formula, symmetry, case, theory, remark, highest zone-center phonon [cm-1]
GaCdAuTe3, "Cm, No. 8", -, GAM, without LO-TO splitting, 186
SrLiP, "P-6m2, No. 187", (11-20) in-plane biaxial strain of -1.2%, AM05, without LO-TO splitting, 458
LiInCaS3, "C2/m, No. 12", -, PBEsol, without LO-TO splitting, 427
LuFrS2, "P6_3/mmc, No. 194", -, PBEsol, without LO-TO splitting, 281
Al3Ga2InP6, "P-4m2, No. 115", under 1 GPa, PBEsol, without LO-TO splitting, 462
RuTa5, "Cmmm, No. 65", +3% strain applied along the [100] axis, r2SCAN, without LO-TO splitting, 198
Cu4As, I4/m, -, r2SCAN, without LO-TO splitting, 205
L12 Pt3Co, -, -, MEAM (force field), without LO-TO splitting, 208